DFT results

amorphous oxide with a metal composition of In:Ga:Zn = 3:1:1, In atom (bonded to 5 O; 3.84 Å from the defect) at an O vacancy holding one H (charge +1; as H on metal; the missing O was bonded to 2 In and 2 Zn; nearest metals Zn at 2.0 Å, In at 2.1 Å, In at 2.4 Å, Zn at 2.6 Å and Zn at 3.1 Å) by LAK on r²SCAN geometries (remark: such values missed their lab check, which had only other elements; a learned potential made the glass) => quadrupole coupling C_Q of ¹¹⁵In 255 MHz
a-InGaZnO4, In atom (bonded to 6 O; 3.17 Å from the defect) at an O vacancy (charge +2; the missing O was bonded to 1 In and 3 Zn; nearest metals Zn at 2.0 Å, Zn at 2.1 Å, In at 2.3 Å, Zn at 2.6 Å and In at 3.2 Å) by r2SCAN (remark: such values missed their lab check, which had only other elements; a learned potential made the glass) => quadrupole coupling C_Q of ¹¹⁵In -132 MHz, field-gradient asymmetry η 0.54
amorphous In-Zn oxide (In:Zn = 1:3), In atom (bonded to 6 O at 2.10 to 2.31 Å), defect-free, quenched sample 2 by r²SCAN with semicore states (remark: such values missed their lab check, which had only other elements; a learned potential made the glass) => quadrupole coupling C_Q of ¹¹⁵In 181 MHz
amorphous oxide with a metal composition of In:Ga:Zn = 2:1:2, In atom (bonded to 6 O at 2.09 to 2.40 Å), defect-free, quenched sample 3 by r2SCAN (remark: such values missed their lab check, which had only other elements; a learned potential made the glass; the sign means little, as η is near 1) => quadrupole coupling C_Q of ¹¹⁵In 158 MHz, field-gradient asymmetry η 0.94